Calculated properties

perovskite SrHfO3 ((001) film at -2% biaxial strain, space group P21/m, pseudocubic axes a ≤ b, single domain at 0 K and fixed strain) was studied in DFT (LDA) (remark: not checked against measurements), where its minimum eigenvalue of the total (electronic + ionic) dielectric tensor equals 21.6, its intermediate principal component of the diagonalized static dielectric tensor equals 24.3 and its largest eigenvalue of the static dielectric tensor equals 33.7.
Within DFT-PBEsol, TiO2:Al,F (rutile, 1 Al_Ti + 1 F_O in 8 f.u.) ((001) film, biaxial strain η = +2%, minimum-energy configuration among those sampled, Cm space group, ideal rutile coordinates with a ≤ b, single domain, strain-clamped, at 0 K) (remark: the same calculation in r2SCAN+rVV10 missed its lab check; the cell is polar, so this may be a frozen ferroelectric's response; undoped rutile TiO2 comes out much too soft) is found to have a minimum eigenvalue of the total (electronic + ionic) dielectric tensor of 79.4, an intermediate principal component of the diagonalized static dielectric tensor of 143 and a largest eigenvalue of the static dielectric tensor of 251.
the 4-formula-unit SrTiO3 perovskite supercell with 1 Mg substituted for Sr (stress-free, space group Pm, pseudocubic axes a ≤ b ≤ c, single domain at 0 K and fixed strain) was studied in DFT-PBEsol (remark: the same calculation in r2SCAN+rVV10 missed its lab check; the cell is polar, so this may be a frozen ferroelectric's response; omits the quantum motion that keeps real SrTiO3 non-polar), where its minimum eigenvalue of the total (electronic + ionic) dielectric tensor equals 24.1, its intermediate principal component of the diagonalized static dielectric tensor equals 63.9 and its largest eigenvalue of the static dielectric tensor equals 112.
rutile TiO2 with 2 Y for Ti and 1 O vacancy in 8 formula units (lowest arrangement found, (110) film at -2% biaxial strain, space group P1, the ideal rutile cell's axes a ≤ b, single domain at 0 K and fixed strain) was studied in DFT (LDA) (remark: the same calculation in r2SCAN+rVV10 missed its lab check; for one orientation of the dopants; the cell is polar, so this may be a frozen ferroelectric's response; undoped rutile TiO2 comes out much too soft), where its minimum eigenvalue of the total (electronic + ionic) dielectric tensor equals 14.9, its intermediate principal component of the diagonalized static dielectric tensor equals 36.3 and its largest eigenvalue of the static dielectric tensor equals 40.3.
Within DFT (LDA), TiO2 in the rutile structure with Ti partially replaced by Zn and Ta (2 and 4, respectively, in 12 formula units) (lowest arrangement found, stress-free, space group Cmm2, the ideal rutile cell's axes a ≤ b, single domain at 0 K and fixed strain) (remark: the same calculation in r2SCAN+rVV10 missed its lab check; undoped rutile TiO2 comes out much too soft) is found to have a minimum eigenvalue of the total (electronic + ionic) dielectric tensor of 48.6, an intermediate principal component of the diagonalized static dielectric tensor of 49.1 and a largest eigenvalue of the static dielectric tensor of 96.4.
Within DFT (LDA), Te-doped rutile TiO2 (3 Te replacing Ti in 8 formula units) (one quasi-random cell, stress-free, space group C2, the ideal rutile cell's axes a ≤ b, single domain at 0 K and fixed strain) (remark: the same calculation in r2SCAN+rVV10 missed its lab check; the cell is polar, so this may be a frozen ferroelectric's response; undoped rutile TiO2 comes out much too soft) is found to have a minimum eigenvalue of the total (electronic + ionic) dielectric tensor of 17.7, an intermediate principal component of the diagonalized static dielectric tensor of 66.1 and a largest eigenvalue of the static dielectric tensor of 108.
Within r2SCAN+rVV10 with PBEsol's Born charges and ε∞, perovskite CaTiO3 with 1 Al_Ti and 1 Nb_Ti substitutions in 8 formula units (lowest arrangement found, stress-free, space group P-1, pseudocubic axes a ≤ b ≤ c, single domain at 0 K and fixed strain) (remark: this method missed its lab check; functionals disagree over twofold along one direction; r2SCAN+rVV10 overestimates undoped CaTiO3's permittivity) is found to have a minimum eigenvalue of the total (electronic + ionic) dielectric tensor of 142, an intermediate principal component of the diagonalized static dielectric tensor of 194 and a largest eigenvalue of the static dielectric tensor of 293.
anatase TiO2 with 1 La for Ti and 1 V for Ti in 8 formula units (lowest arrangement found, stress-free, space group Cm, the ideal anatase cell's axes a ≤ b, single domain at 0 K and fixed strain) was studied in r2SCAN+rVV10 with PBEsol's Born charges and ε∞ (remark: this method missed its lab check; a very soft mode makes the permittivity uncertain along one axis; functionals disagree over twofold along one direction; functionals give different space groups; the cell is polar, so this may be a frozen ferroelectric's response), where its minimum eigenvalue of the total (electronic + ionic) dielectric tensor equals 21.6, its intermediate principal component of the diagonalized static dielectric tensor equals 33.7 and its largest eigenvalue of the static dielectric tensor equals 117.
perovskite SrTiO3 with 1 Mg_Ti and 1 W_Ti substitutions in 4 formula units (lowest arrangement found, stress-free, space group P-1, pseudocubic axes a ≤ b ≤ c, single domain at 0 K and fixed strain) was studied in r2SCAN+rVV10 with PBEsol's Born charges and ε∞ (remark: this method missed its lab check; functionals disagree over twofold along one direction; its symmetry isn't settled; omits the quantum motion that keeps real SrTiO3 non-polar), where its minimum eigenvalue of the total (electronic + ionic) dielectric tensor equals 129, its intermediate principal component of the diagonalized static dielectric tensor equals 167 and its largest eigenvalue of the static dielectric tensor equals 174.
Sn-doped rutile TiO2 (1 Sn replacing Ti in 8 formula units) (coherent (110) epilayer on SnO2, Cm symmetry, axes referred to the ideal rutile cell, a ≤ b, monodomain, constant-strain response at 0 K) was studied in DFT (LDA) (remark: the same calculation in r2SCAN+rVV10 missed its lab check; the cell is polar, so this may be a frozen ferroelectric's response; undoped rutile TiO2 comes out much too soft), where its minimum eigenvalue of the total (electronic + ionic) dielectric tensor equals 55.2, its intermediate principal component of the diagonalized static dielectric tensor equals 79.6 and its largest eigenvalue of the static dielectric tensor equals 89.6.
Within DFT (LDA), perovskite SrTiO3 with 4 Ba for Sr in 8 formula units (one quasi-random cell, (001) film at +1% biaxial strain, space group Ama2, pseudocubic axes a ≤ b, single domain at 0 K and fixed strain) (remark: the same calculation in r2SCAN+rVV10 missed its lab check; for one orientation of the dopants; the cell is polar, so this may be a frozen ferroelectric's response; omits the quantum motion that keeps real SrTiO3 non-polar) is found to have a minimum eigenvalue of the total (electronic + ionic) dielectric tensor of 57.5, an intermediate principal component of the diagonalized static dielectric tensor of 104 and a largest eigenvalue of the static dielectric tensor of 212.
TiO2 in the rutile structure with Al on 2 of the Ti sites and 1 O site left vacant in 16 formula units (lowest arrangement found, (001) film at -2% biaxial strain, space group Fmm2, the ideal rutile cell's axes a ≤ b, single domain at 0 K and fixed strain) was studied in r2SCAN+rVV10 with PBEsol's Born charges and ε∞ (remark: this method missed its lab check; the rutile cell can't hold a distortion that may lower it; functionals disagree over twofold along one direction; functionals disagree on whether it's polar; the cell is polar, so this may be a frozen ferroelectric's response; undoped rutile TiO2 comes out much too soft), where its minimum eigenvalue of the total (electronic + ionic) dielectric tensor equals 57.5, its intermediate principal component of the diagonalized static dielectric tensor equals 78.9 and its largest eigenvalue of the static dielectric tensor equals 336.
TiO2 in the rutile structure with Ti partially replaced by Al and Sb (1 and 1, respectively, in 8 formula units) (lowest-energy configuration found, relaxed at zero stress, space group Imm2, ideal rutile axes a ≤ b, single domain, clamped, 0 K) was studied in r2SCAN+rVV10 with PBEsol's Born charges and ε∞ (remark: this method missed its lab check; functionals disagree on whether it's polar; undoped rutile TiO2 comes out much too soft), where its minimum eigenvalue of the total (electronic + ionic) dielectric tensor equals 80.4, its intermediate principal component of the diagonalized static dielectric tensor equals 108 and its largest eigenvalue of the static dielectric tensor equals 424.
Within DFT (LDA), perovskite SrTiO3 with 1 Ba for Sr in 4 formula units ((001) film at -2% biaxial strain, space group Cmm2, pseudocubic axes a ≤ b, single domain at 0 K and fixed strain) (remark: the same calculation in r2SCAN+rVV10 missed its lab check; for one orientation of the dopants; the cell is polar, so this may be a frozen ferroelectric's response; omits the quantum motion that keeps real SrTiO3 non-polar) is found to have a minimum eigenvalue of the total (electronic + ionic) dielectric tensor of 59.0, an intermediate principal component of the diagonalized static dielectric tensor of 93.9 and a largest eigenvalue of the static dielectric tensor of 110.
perovskite CaZrO3 ((111) film at 0% biaxial strain, space group P21/c, pseudocubic axes a ≤ b ≤ c, single domain at 0 K and fixed strain) was studied in DFT (LDA) (remark: not checked against measurements), where its minimum eigenvalue of the total (electronic + ionic) dielectric tensor equals 28.6, its intermediate principal component of the diagonalized static dielectric tensor equals 30.3 and its largest eigenvalue of the static dielectric tensor equals 55.7.
Hf-doped rutile TiO2 (1 Hf replacing Ti in 8 formula units) ((110)-oriented film under 0% biaxial strain, space group C2/m, axes of the ideal rutile cell with a ≤ b, single domain, 0 K, constant strain) was studied in r2SCAN+rVV10 with PBEsol's Born charges and ε∞ (remark: this method missed its lab check; for one orientation of the dopants; undoped rutile TiO2 comes out much too soft), where its minimum eigenvalue of the total (electronic + ionic) dielectric tensor equals 157, its intermediate principal component of the diagonalized static dielectric tensor equals 181 and its largest eigenvalue of the static dielectric tensor equals 259.
TiO2 in the rutile structure with Mg on 1 of the Ti sites and 1 O site left vacant in 8 formula units (minimum-energy arrangement among those tried, (001) film, biaxial in-plane strain = +2%, P1, ideal rutile coordinate system with a ≤ b, monodomain, strain clamped, T = 0 K) was studied in DFT-PBEsol (remark: the same calculation in r2SCAN+rVV10 missed its lab check; functionals disagree on whether it's polar; the cell is polar, so this may be a frozen ferroelectric's response; undoped rutile TiO2 comes out much too soft), where its minimum eigenvalue of the total (electronic + ionic) dielectric tensor equals 65.2, its intermediate principal component of the diagonalized static dielectric tensor equals 118 and its largest eigenvalue of the static dielectric tensor equals 166.
Be-doped rock-salt MgO (5 Be replacing Mg in 16 formula units) (one quasi-random atomic arrangement, lattice vectors frozen at their stress-free values, symmetry P1, pseudo-cubic axes a, b, c from shortest to longest, one domain at 0 K) was studied in DFT (LDA) (remark: the same calculation in r2SCAN+rVV10 missed its lab check; r2SCAN+rVV10 misses the rise in permittivity seen in real (Be,Mg)O films), where its minimum eigenvalue of the total (electronic + ionic) dielectric tensor equals 9.30, its intermediate principal component of the diagonalized static dielectric tensor equals 10.2 and its largest eigenvalue of the static dielectric tensor equals 13.2.
rutile TiO2 ((111) film clamped to the lattice of RhO2, space group C2/m, the ideal rutile cell's axes a ≤ b, single domain at 0 K and fixed strain) was studied in DFT (LDA) (remark: the same calculation in r2SCAN+rVV10 missed its lab check; its symmetry isn't settled; undoped rutile TiO2 comes out much too soft), where its minimum eigenvalue of the total (electronic + ionic) dielectric tensor equals 76.2, its intermediate principal component of the diagonalized static dielectric tensor equals 219 and its largest eigenvalue of the static dielectric tensor equals 416.
TiO2 in the rutile structure with Ti partially replaced by Be and W (1 and 1, respectively, in 8 formula units) (lowest in energy of the configurations sampled, zero-stress P1 structure, undistorted rutile axes a ≤ b, monodomain at 0 K with strain held fixed) was studied in DFT (LDA) (remark: the same calculation in r2SCAN+rVV10 missed its lab check; the rutile cell is partly reconstructed; the cell is polar, so this may be a frozen ferroelectric's response; undoped rutile TiO2 comes out much too soft), where its minimum eigenvalue of the total (electronic + ionic) dielectric tensor equals 42.9, its intermediate principal component of the diagonalized static dielectric tensor equals 55.0 and its largest eigenvalue of the static dielectric tensor equals 79.9.
a CaTiO3-based perovskite alloy with 2 La on the Ca sublattice and 2 Ga on the Ti sublattice per 8 formula units (one quasi-random cell, stress-free, space group Pm, pseudocubic axes a ≤ b ≤ c, single domain at 0 K and fixed strain) was studied in DFT-PBEsol (remark: the same calculation in r2SCAN+rVV10 missed its lab check; the perovskite cell's tilts and polarity may come from its cation order; a very soft mode makes the permittivity uncertain along one axis; functionals disagree over twofold along one direction; the cell is polar, so this may be a frozen ferroelectric's response; r2SCAN+rVV10 overestimates undoped CaTiO3's permittivity), where its minimum eigenvalue of the total (electronic + ionic) dielectric tensor equals 88.0, its intermediate principal component of the diagonalized static dielectric tensor equals 344 and its largest eigenvalue of the static dielectric tensor equals 384.
Within r2SCAN+rVV10 with PBEsol's Born charges and ε∞, Sn-doped rutile TiO2 (7 Sn replacing Ti in 8 formula units) (one quasi-random cell, stress-free, space group Immm, the ideal rutile cell's axes a ≤ b, single domain at 0 K and fixed strain) (remark: this method missed its lab check; undoped rutile TiO2 comes out much too soft) is found to have a minimum eigenvalue of the total (electronic + ionic) dielectric tensor of 13.8, an intermediate principal component of the diagonalized static dielectric tensor of 16.0 and a largest eigenvalue of the static dielectric tensor of 18.2.
Within DFT (LDA), rutile-type TiO2 with 2 V on the Ti sublattice and 2 N on the O sublattice per 8-formula-unit cell (lowest in energy of the configurations sampled, zero-stress P1 structure, undistorted rutile axes a ≤ b, monodomain at 0 K with strain held fixed) (remark: the same calculation in r2SCAN+rVV10 missed its lab check; the cell is polar, so this may be a frozen ferroelectric's response; undoped rutile TiO2 comes out much too soft) is found to have a minimum eigenvalue of the total (electronic + ionic) dielectric tensor of 66.8, an intermediate principal component of the diagonalized static dielectric tensor of 75.6 and a largest eigenvalue of the static dielectric tensor of 96.0.
Within DFT-PBEsol, the RP-type layered perovskite Sr4Ti3O10 ((001) film at -1% biaxial strain, space group Cmce, the ideal Ruddlesden-Popper cell's axes a ≤ b, single domain at 0 K and fixed strain) (remark: the same calculation in r2SCAN+rVV10 missed its lab check) is found to have a minimum eigenvalue of the total (electronic + ionic) dielectric tensor of 45.8, an intermediate principal component of the diagonalized static dielectric tensor of 155 and a largest eigenvalue of the static dielectric tensor of 163.